r2SCAN+rVV10 gives rhombohedral Rb3Tl3CaCl8 (R-3m, No. 166) a mean electron effective mass of 0.74 electron masses. r2SCAN+U gives Mn2O3 (Pbca) a mean electron effective mass of 2.00 electron masses. r2SCAN+rVV10 gives monoclinic KTlGeS3 (C2/m, No. 12) a mean electron effective mass of 1.10 electron masses. r2SCAN meta-GGA predicts that Na2CdTiO4 (I-4) has a mean electron effective mass of 0.66 electron masses. r2SCAN+rVV10 predicts that monoclinic CaMg5Cl12 (C2/m, No. 12) has a mean electron effective mass of 0.41 electron masses. r2SCAN meta-GGA gives orthorhombic YBCO6.5 (Fmmm, No. 69) a mean electron effective mass of 1.00 electron masses. r2SCAN meta-GGA gives CsTl2YF6 (R-3) a mean electron effective mass of 0.63 electron masses. r2SCAN meta-GGA gives Sr2YMnS5 (Cmc21) a mean electron effective mass of 2.90 electron masses. r2SCAN+rVV10 predicts that monoclinic C13H10BrN3 (P21, No. 4) has a mean electron effective mass of 11.00 electron masses. r2SCAN+U predicts that trigonal K3PbMn2F9 (P-3m1, No. 164) has a mean electron effective mass of 2.00 electron masses. r2SCAN meta-GGA gives hexagonal HfV4S8 (P63/mmc, No. 194) a mean electron effective mass of 3.50 electron masses. r2SCAN+U predicts that NiCoO3 (P-1) has a mean electron effective mass of 3.90 electron masses. r2SCAN+rVV10 predicts that rhombohedral CsTlAg2Br6 (R3, No. 146) has a mean electron effective mass of 0.46 electron masses. r2SCAN meta-GGA predicts that monoclinic Ga2Si2O7 (C2/m, No. 12) has a mean electron effective mass of 0.41 electron masses. r2SCAN meta-GGA predicts that monoclinic Rb2HfO2(OH)2 (C2/m, No. 12) has a mean electron effective mass of 0.47 electron masses. r2SCAN+rVV10 gives tetragonal Cs4Zr6BBr17 (P-421m, No. 113) a mean electron effective mass of 22.00 electron masses.